Q: What does DFT (r2SCAN) give for Zr at the Σ5 (001) twist grain boundary in fcc Cu (Cu substitutional site, 1.1 Å off the boundary plane, 1 solute/0.64 nm²) (remark: this method missed its lab check; may depend strongly on the coverage)?
A: The energy change on moving the solute from a substitutional site in bulk Cu to the segregation site is -0.59 eV.

Task: estimate the DFT (r2SCAN) result for Mg-segregated Cu(111)/wz-AlN(000-1) coincidence interface, N-terminated (A = 0.72 nm² per solute, coincidence lattice of 13:9 surface meshes, azimuthal rotation 13.9°, AlN strained by -2.2% and -2.2%) (remark: not checked against measurements; an idealized interface, with no sites tried inside the AlN; the cell's two interfaces act on each other across the thin layer).
Answer: segregation energy at the most stable site, relative to a substitutional site in bulk Cu (negative = favorable segregation) -1.91 eV

Task: estimate the DFT (r2SCAN) result for Re impurity at the coincidence-matched Cu(111)/Ta(110) (bcc) heterointerface (solute on the most compressed Cu site, 1 solute per 0.78 nm², 14:10 surface-cell match, 10.2° rotation, Ta strained 3.1% and -2.7%) (remark: not checked against measurements; an idealized interface, with no sites tried inside the Ta).
Answer: energy change on moving the solute from a substitutional site in bulk Cu to the segregation site -0.09 eV

Q: What does DFT (PBEsol) give for Mn at the Cu(111)/Ta-terminated rock-salt TaN(111) coincidence interface (A = 0.72 nm² per solute, coincidence lattice of 13:9 surface meshes, azimuthal rotation 13.9°, TaN strained by -2.3% and -2.3%) (remark: not checked against measurements; an idealized interface, with no sites tried inside the TaN; the partner has distorted)?
A: The segregation energy at the most stable site, relative to a substitutional site in bulk Cu (negative = favorable segregation) is -0.07 eV.

Task: estimate the DFT (r2SCAN) result for V at the Cu(111)/TiN(111) coincidence interface with Ti-terminated TiN (substitution at the most open Cu site, coverage one solute per 0.66 nm², 4 and 3 surface cells matched, relative rotation 30°, TiN strained -2.4% and -2.4%) (remark: not checked against measurements; an idealized interface, with no sites tried inside the TiN).
Answer: energy change on moving the solute from a substitutional site in bulk Cu to the segregation site -0.43 eV

Task: estimate the DFT (r2SCAN) result for F at the Cu(111)/C-terminated 3C-SiC(-1-1-1) coincidence interface (substitutional at the Cu site under greatest compression, 0.72 nm² per solute, 13:9 supercell matching, rotation 13.9°, in-plane strain in SiC of -1.4% and -1.4%) (remark: not checked against measurements; an idealized interface, with no sites tried inside the SiC).
Answer: energy change on moving the solute from a substitutional site in bulk Cu to the segregation site -0.51 eV

Q: What does DFT (PBEsol) give for Mo solute atom at a CSL interface of Cu(111) and Ru(0001) (1 solute per 0.72 nm², 13:12 surface unit cell match, twist angle 16.1°, Ru strain -2.7% and -2.7%) (remark: not checked against measurements; an idealized interface, with no sites tried inside the Ru)?
A: The segregation energy at the most stable site, relative to a substitutional site in bulk Cu (negative = favorable segregation) is -1.21 eV.

Task: estimate the DFT (r2SCAN) result for S at the coincidence interface of Cu(111) with W(110) (substituting on the most compressed Cu site, one solute atom per 1.11 nm², matched at 10:8 surface cells, rotated by 5.3°, W strained by -0.3% and -2.3%) (remark: not checked against measurements; an idealized interface, with no sites tried inside the W).
Answer: energy change on moving the solute from a substitutional site in bulk Cu to the segregation site -0.08 eV